Task: estimate the DFT-PBEsol result for monoclinic Sn2Si4GeC (space group No. 6).
Answer: density of states within about 0.2 eV of the Fermi level 0.131 states/eV per atom

Q: What does DFT-PBEsol give for trigonal Hf2VS2Se4 (space group No. 164) (-1.6% uniaxial strain along [0001])?
A: The density of states within about 0.2 eV of the Fermi level is 0.247 states/eV per atom, the spin polarisation near the Fermi level is 74.51 % and the largest spin moment on one atom is 1.526 μB.

Q: What does MN15-L give for Y4Pt3Ga (space group Pmm2) (+2% biaxial strain in the (001) plane)?
A: The density of states within about 0.2 eV of the Fermi level is 0.661 states/eV per atom.

Q: What does LAK give for trigonal Sn2WSe4Te2 (space group No. 156)?
A: The density of states within about 0.2 eV of the Fermi level is 0.155 states/eV per atom.

Q: What does hybrid DFT (HSE06) give for tetragonal MoCo2Ni (space group No. 123) (remark: doubtful: the average over energy may be far from the value at the Fermi level itself, and can even change the other way)?
A: The density of states within about 0.2 eV of the Fermi level is 0.346 states/eV per atom.

Task: estimate the TPSS result for hexagonal Pt2In (space group No. 194) (+2% biaxial strain in the (0001) plane).
Answer: density of states within about 0.2 eV of the Fermi level 0.378 states/eV per atom

Q: What does TM give for tetragonal TiTa2Ge2 (space group No. 127)?
A: The density of states within about 0.2 eV of the Fermi level is 0.327 states/eV per atom.

Task: estimate the DFT (r2SCAN) result for tetragonal ScNbMn2 (space group No. 123).
Answer: density of states within about 0.2 eV of the Fermi level 1.123 states/eV per atom, spin polarisation near the Fermi level -50.87 % and largest spin moment on one atom 2.951 μB

Task: estimate the rVV10 result for tetragonal Cu3AsTe4 (space group No. 121) (+4.5% shear strain between [110] and [001]).
Answer: density of states within about 0.2 eV of the Fermi level 0.408 states/eV per atom

Q: What does WC give for hexagonal FeB2 (space group No. 191)?
A: The density of states within about 0.2 eV of the Fermi level is 0.775 states/eV per atom, the mean Fermi velocity is 2.854 10⁵ m/s, the spin polarisation near the Fermi level is -56.86 % and the largest spin moment on one atom is 0.614 μB.

Q: What does hybrid DFT (HSE06) give for tetragonal Fe6Co2PdNi (space group No. 99)?
A: The density of states within about 0.2 eV of the Fermi level is 0.241 states/eV per atom, the spin polarisation near the Fermi level is -11.51 % and the largest spin moment on one atom is 3.505 μB.

Task: estimate the PBEsol+SOC result for tetragonal FeCo3 (space group No. 123).
Answer: density of states within about 0.2 eV of the Fermi level 1.079 states/eV per atom, largest spin moment on one atom 2.644 μB and largest orbital moment on one atom, in size 0.077 μB

Q: What does vdW-DF3-opt2 give for cubic Ca2Au6In (space group No. 225)?
A: The density of states within about 0.2 eV of the Fermi level is 0.259 states/eV per atom.

Q: What does DFT (r2SCAN) give for Ag7Ga2 (space group P-3m1) (+2% uniaxial strain along [0001], other dimensions held)?
A: The density of states within about 0.2 eV of the Fermi level is 0.262 states/eV per atom and the uniaxial stress, positive in tension is 2.604 GPa.

Task: estimate the DFT-PBEsol result for trigonal Nb2Ru7Co (space group No. 156).
Answer: density of states within about 0.2 eV of the Fermi level 0.936 states/eV per atom, spin polarisation near the Fermi level -3.72 % and largest spin moment on one atom 0.838 μB

Task: estimate the WC result for hexagonal AuNiSn (space group No. 189) (-0.8% biaxial strain in the (11-20) plane).
Answer: density of states within about 0.2 eV of the Fermi level 0.558 states/eV per atom

Task: estimate the DFT (r2SCAN) result for orthorhombic Ti3Nb3Ir2 (space group No. 25).
Answer: density of states within about 0.2 eV of the Fermi level 0.815 states/eV per atom, shear modulus (Hill average) 81.50 GPa, Young's modulus (Hill average) 216.2 GPa, Poisson's ratio (Hill average) 0.327, longitudinal speed of sound in a polycrystal 5.549 km/s and transverse speed of sound in a polycrystal 2.816 km/s

Task: estimate the hybrid DFT (HSE06) result for rhombohedral BaCu4P2 (space group No. 166) (-3% biaxial strain in the (0001) plane).
Answer: density of states within about 0.2 eV of the Fermi level 0.179 states/eV per atom

Task: estimate the DFT (LDA) result for rhombohedral Co5Cu3 (space group No. 166).
Answer: density of states within about 0.2 eV of the Fermi level 1.122 states/eV per atom, spin polarisation near the Fermi level -71.10 % and largest spin moment on one atom 1.530 μB

Q: What does DFT (LDA) give for tetragonal SnGe3 (space group No. 122)?
A: The density of states within about 0.2 eV of the Fermi level is 0.035 states/eV per atom.

Task: estimate the SOGGA11 result for Ag4In3 (space group I4/mmm) (remark: doubtful).
Answer: density of states within about 0.2 eV of the Fermi level 0.294 states/eV per atom

Q: What does DFT (r2SCAN) give for cubic MnPtNiSn (space group No. 216) (at 4 GPa)?
A: The density of states within about 0.2 eV of the Fermi level is 0.447 states/eV per atom, the mean Fermi velocity is 6.662 10⁵ m/s, the spin polarisation near the Fermi level is -17.27 % and the largest spin moment on one atom is 3.953 μB.

Q: What does LAK give for tetragonal CrTeO6 (space group No. 123)?
A: The density of states within about 0.2 eV of the Fermi level is 0.227 states/eV per atom.

Task: estimate the vdW-DF3-opt2 result for hexagonal Zr6GaSi (space group No. 187).
Answer: density of states within about 0.2 eV of the Fermi level 0.654 states/eV per atom